Computed values

When non-polar orthorhombic HfO$_2$ (space group Pbcn) doped with 6.25 cat.% Eu and charge-balanced by oxygen vacancies on 1.56% of oxygen sites (stress-free, Hf$_{30}$Eu$_2$O$_{63}$ SQS supercell, one configuration) is calculated with r²SCAN+rVV10, the average effective coordination number of Eu is 5.7, the average bond distance of Eu to its bonded neighbors is 2.292 Å, the average effective coordination number of Hf is 5.7, the average bond distance of Hf to its bonded neighbors is 2.079 Å, the average effective coordination number of O is 2.9 and the average bond distance of O to its bonded neighbors is 2.085 Å.